Simulation summary

Crystal & Symmetry & System & Functional & Remark & Result \\
\hline
cubic SnCuLi2 & F-43m, No. 216 & r2SCAN structure & r2SCAN + Boltzmann transport with a constant mean free path & this method missed its lab check & ordinary Hall coefficient for ω_cτ ≪ 1 at 295 K (R_H < 0 for electrons) 2.15 ×10⁻¹⁰ m³/C \\
two-atom system of uncharged Li and Xe in free space & - & lowest electronic state found, relative to the separate atoms & scalar-relativistic LDA & not checked against measurements & interatomic potential energy U(r) at r = 0.8 Å 95.89 eV; interatomic potential energy U(r) at r = 0.9 Å 64.79 eV; interatomic potential energy U(r) at r = 1 Å 45.39 eV; interatomic potential energy U(r) at r = 1.1 Å 32.49 eV; interatomic potential energy U(r) at r = 1.2 Å 23.40 eV; interatomic potential energy U(r) at r = 1.3 Å 16.80 eV \\